DFT results

Formula & Symmetry & System & Theory & Remark & Enthalpy of formation [eV atom⁻¹] & lab value \\
\hline
Bi$_4$PO$_4$Cl & C2/m & - & GGA-PBEsol & - & -0.97 & - \\
Al5PAs4 & Imm2 & - & PET-MAD-S 1.6 (machine-learned potential) & - & -0.64 & - \\
tantala (Ta$_2$O$_5$) & Pmmn & - & r²SCAN & - & -3.07 & Ta2O5 (phase not stated): formation enthalpy = -488.8 kcal/mol (298 K, combustion calorimetry) \\
SnGe$_2$ & Cm & - & DFT-LDA & doubtful: it includes the strain energy of another functional's geometry & 0.05 & - \\
PtAuSn$_8$ & C222 & - & SevenNet-0 (machine-learned potential) & - & -0.21 & - \\
NbWS$_3$Se & Pmm2 & - & vdW-DF-cx & - & -1.07 & - \\
θ-Al$_2$Cu & - & - & WC & doubtful: it includes the strain energy of another functional's geometry & -0.18 & formation enthalpy = -9.75 kcal/mol, or -0.141 eV/atom (298 K) \\
WMoN$_2$ & Imm2 & - & DFT-LDA & doubtful: it includes the strain energy of another functional's geometry & -0.85 & - \\
In5AsSb4 & I-4m2 & - & PET-MAD-S 1.6 (machine-learned potential) & - & -0.25 & - \\
titanium phosphide (TiP) & P6$_3$/mmc & - & DFT-LDA & doubtful: it includes the strain energy of another functional's geometry & -1.34 & formation enthalpy = -282.8 kJ/mol (298 K) \\
Sn2Si3CGe4 & Cm & - & PET-OMat-S (machine-learned potential) & - & 0.25 & - \\
Ta$_2$TiC$_3$ & Immm & - & rSCAN & doubtful: it includes the strain energy of another functional's geometry & -0.91 & - \\
MgSn$_2$Br$_6$ & P-31m & - & PET-MAD-S 1.6+D3(BJ) (machine-learned potential) & - & -1.24 & - \\
Ni2AuSn & Fm-3m & - & PET-OMat-S (machine-learned potential) & - & -0.12 & - \\
Cd$_4$S$_2$SeTe & Cm & - & PET-OMat-S+D3(BJ) (machine-learned potential) & - & -0.54 & - \\
In$_4$Se$_3$S & - & atomically thin sheet & GGA-PBE & - & -0.52 & - \\
ZrTiSi$_2$ & Pmc2$_1$ & - & GGA-PBE & - & -0.82 & - \\
V$_4$Co$_3$Ni$_5$Sn$_4$ & P-43m & - & AM05 & doubtful: it includes the strain energy of another functional's geometry & -0.13 & - \\
NbMoReS$_6$ & Cm & atomically thin sheet, layer number N = 1 & r²SCAN+D3(BJ) & - & -0.99 & - \\
Hf$_2$SnS$_6$ & C2/m & atomically thin sheet, layer number N = 1 & SevenNet-0+D3(BJ) (machine-learned potential) & - & -1.23 & - \\
Cs$_2$BrCl & Fm-3m & - & GGA-PBEsol & - & -1.96 & - \\
Sc$_2$InCu$_3$O$_6$ & C2/m & - & r²SCAN & - & -2.16 & - \\
Zn$_5$S$_4$Se & R3m & - & optB88-vdW & doubtful: it includes the strain energy of another functional's geometry & -0.91 & - \\
ZrSn2S3Se3 & Cm & - & rev-vdW-DF2 & - & -0.75 & - \\